{"compound": "WRuIr₂Pt", "space_group": "Cm", "method": "r2SCAN", "crystallographic density D_x [g cm⁻³]": 19.82, "energy relative to competing phases [meV atom⁻¹]": 28, "crystal binding energy relative to isolated atoms [eV per atom]": 7.11, "total density of states (TDOS) at E_F [per eV per atom]": 0.60}
{"compound": "Sc3N", "space_group": "I4/mmm", "method": "r2SCAN", "crystallographic density D_x [g cm⁻³]": 3.41, "energy relative to competing phases [meV atom⁻¹]": 55, "crystal binding energy relative to isolated atoms [eV per atom]": 5.26, "total density of states (TDOS) at E_F [per eV per atom]": 0.52}
{"compound": "Ni₂CuSi₂", "space_group": "P2₁/m", "method": "r2SCAN", "crystallographic density D_x [g cm⁻³]": 6.83, "crystal binding energy relative to isolated atoms [eV per atom]": 4.81, "total density of states (TDOS) at E_F [per eV per atom]": 0.304}
{"compound": "Gd₂Zn₂O₅", "space_group": "C2/m", "method": "r2SCAN", "crystallographic density D_x [g cm⁻³]": 7.44, "energy relative to competing phases [meV atom⁻¹]": 50, "crystal binding energy relative to isolated atoms [eV per atom]": 5.54}
{"compound": "Gd₂Mn₂O₇", "space_group": "Cmc2₁", "method": "r²SCAN+U", "crystallographic density D_x [g cm⁻³]": 7.18, "energy relative to competing phases [meV atom⁻¹]": 68}
{"compound": "BiOS", "space_group": "Cmce", "method": "r²SCAN+rVV10", "crystallographic density D_x [g cm⁻³]": 7.86, "energy relative to competing phases [meV atom⁻¹]": 115, "crystal binding energy relative to isolated atoms [eV per atom]": 3.71}
{"compound": "Ru₃Rh", "space_group": "P6₃/mmc", "method": "PBEsol", "crystallographic density D_x [g cm⁻³]": 12.59, "total density of states (TDOS) at E_F [per eV per atom]": 1.10}
{"compound": "CrTi₂O₇", "space_group": "P-3", "method": "r²SCAN+rVV10", "crystallographic density D_x [g cm⁻³]": 3.63, "crystal binding energy relative to isolated atoms [eV per atom]": 6.01}
{"compound": "MnInO₂(BO₃)", "space_group": "P3c1", "method": "r²SCAN+U", "crystallographic density D_x [g cm⁻³]": 5.42, "energy relative to competing phases [meV atom⁻¹]": 26}
{"compound": "Au2GeMoO6", "space_group": "C2", "method": "r2SCAN", "crystallographic density D_x [g cm⁻³]": 7.58, "energy relative to competing phases [meV atom⁻¹]": 132, "crystal binding energy relative to isolated atoms [eV per atom]": 4.60, "total density of states (TDOS) at E_F [per eV per atom]": 0.10}
{"compound": "NdTiTe₃", "space_group": "Cmcm", "method": "HSE06+D3", "crystallographic density D_x [g cm⁻³]": 7.01}
{"compound": "PdGaF₇", "space_group": "C2", "method": "r²SCAN+rVV10", "crystallographic density D_x [g cm⁻³]": 4.94, "energy relative to competing phases [meV atom⁻¹]": 7, "crystal binding energy relative to isolated atoms [eV per atom]": 3.59}
{"compound": "Mg₂Sc₂O₅", "space_group": "P-1", "method": "r2SCAN", "crystallographic density D_x [g cm⁻³]": 3.60, "energy relative to competing phases [meV atom⁻¹]": 90, "crystal binding energy relative to isolated atoms [eV per atom]": 6.23}
{"compound": "MnWSiS₆", "space_group": "I222", "method": "r²SCAN+rVV10", "crystallographic density D_x [g cm⁻³]": 3.36, "energy relative to competing phases [meV atom⁻¹]": 188, "crystal binding energy relative to isolated atoms [eV per atom]": 4.54}
{"compound": "SrZn₂O₃", "space_group": "Immm", "method": "r2SCAN", "crystallographic density D_x [g cm⁻³]": 5.98, "energy relative to competing phases [meV atom⁻¹]": 32, "crystal binding energy relative to isolated atoms [eV per atom]": 4.25}
{"compound": "HgGeMoBr₆", "space_group": "P-1", "method": "r²SCAN+rVV10", "crystallographic density D_x [g cm⁻³]": 4.93, "energy relative to competing phases [meV atom⁻¹]": 95, "crystal binding energy relative to isolated atoms [eV per atom]": 2.74}
{"compound": "Th2PTe", "space_group": "R-3m", "method": "r²SCAN+rVV10", "crystallographic density D_x [g cm⁻³]": 9.19, "energy relative to competing phases [meV atom⁻¹]": 12, "crystal binding energy relative to isolated atoms [eV per atom]": 6.23, "total density of states (TDOS) at E_F [per eV per atom]": 0.79}
{"compound": "TiCo₅Bi", "space_group": "P3", "method": "r2SCAN", "crystallographic density D_x [g cm⁻³]": 9.32, "energy relative to competing phases [meV atom⁻¹]": 57, "crystal binding energy relative to isolated atoms [eV per atom]": 4.43, "total density of states (TDOS) at E_F [per eV per atom]": 0.43}
{"compound": "CsRb₂Au₃Bi₂", "space_group": "R-3m", "method": "r2SCAN", "crystallographic density D_x [g cm⁻³]": 7.67, "crystal binding energy relative to isolated atoms [eV per atom]": 2.58}
{"compound": "Hf₂TiNbGa₂", "space_group": "P4₂/mmc", "method": "r2SCAN", "crystallographic density D_x [g cm⁻³]": 9.72, "energy relative to competing phases [meV atom⁻¹]": 41, "crystal binding energy relative to isolated atoms [eV per atom]": 5.37, "total density of states (TDOS) at E_F [per eV per atom]": 0.88}
{"compound": "PtSi₂P₄", "space_group": "Pca2₁", "method": "r²SCAN+rVV10", "crystallographic density D_x [g cm⁻³]": 4.77, "energy relative to competing phases [meV atom⁻¹]": 127, "crystal binding energy relative to isolated atoms [eV per atom]": 4.59}
{"compound": "SrCdAlF₇", "space_group": "Pnma", "method": "r2SCAN", "crystallographic density D_x [g cm⁻³]": 4.80, "energy relative to competing phases [meV atom⁻¹]": 28, "crystal binding energy relative to isolated atoms [eV per atom]": 4.82}
{"compound": "MnP-type PtGe", "space_group": "Pnma", "method": "PBEsol", "crystallographic density D_x [g cm⁻³]": 13.75, "energy relative to competing phases [meV atom⁻¹]": -43, "total density of states (TDOS) at E_F [per eV per atom]": 0.25}
{"compound": "BiSi₂O₄", "space_group": "C2", "method": "r²SCAN+rVV10", "crystallographic density D_x [g cm⁻³]": 4.51, "energy relative to competing phases [meV atom⁻¹]": 71, "crystal binding energy relative to isolated atoms [eV per atom]": 5.92, "total density of states (TDOS) at E_F [per eV per atom]": 0.04}
{"compound": "Mo₅N₄", "space_group": "Cmmm", "method": "r2SCAN", "crystallographic density D_x [g cm⁻³]": 8.48, "crystal binding energy relative to isolated atoms [eV per atom]": 5.68, "total density of states (TDOS) at E_F [per eV per atom]": 0.47}
{"compound": "Ni3TiTe5", "space_group": "P63/mmc", "method": "r²SCAN+rVV10", "crystallographic density D_x [g cm⁻³]": 6.79, "energy relative to competing phases [meV atom⁻¹]": 276, "crystal binding energy relative to isolated atoms [eV per atom]": 3.73, "total density of states (TDOS) at E_F [per eV per atom]": 0.64}
{"compound": "W₃O₅", "space_group": "C2/m", "method": "r2SCAN", "crystallographic density D_x [g cm⁻³]": 10.01, "energy relative to competing phases [meV atom⁻¹]": 112, "crystal binding energy relative to isolated atoms [eV per atom]": 6.62}
{"compound": "NiHf2Te2", "space_group": "P-3m1", "method": "r²SCAN+rVV10", "crystallographic density D_x [g cm⁻³]": 8.98, "energy relative to competing phases [meV atom⁻¹]": 314, "crystal binding energy relative to isolated atoms [eV per atom]": 5.13, "total density of states (TDOS) at E_F [per eV per atom]": 0.83}
{"compound": "MnPtSi", "space_group": "P-62m", "method": "r2SCAN", "crystallographic density D_x [g cm⁻³]": 10.63, "crystal binding energy relative to isolated atoms [eV per atom]": 5.20, "total density of states (TDOS) at E_F [per eV per atom]": 0.387}
{"compound": "Na₃Mn₂P₃", "space_group": "R-3m", "method": "r2SCAN", "crystallographic density D_x [g cm⁻³]": 2.44, "energy relative to competing phases [meV atom⁻¹]": 367, "crystal binding energy relative to isolated atoms [eV per atom]": 2.78, "total density of states (TDOS) at E_F [per eV per atom]": 0.43}
{"compound": "Cu₂Ge₂Te₃", "space_group": "P1", "method": "r²SCAN+rVV10", "crystallographic density D_x [g cm⁻³]": 6.01, "energy relative to competing phases [meV atom⁻¹]": 24, "crystal binding energy relative to isolated atoms [eV per atom]": 3.49, "total density of states (TDOS) at E_F [per eV per atom]": 0.06}
{"compound": "MnFe₅B₃", "space_group": "P4/mbm", "method": "r2SCAN", "crystallographic density D_x [g cm⁻³]": 7.27, "energy relative to competing phases [meV atom⁻¹]": 28, "crystal binding energy relative to isolated atoms [eV per atom]": 5.25, "total density of states (TDOS) at E_F [per eV per atom]": 0.47}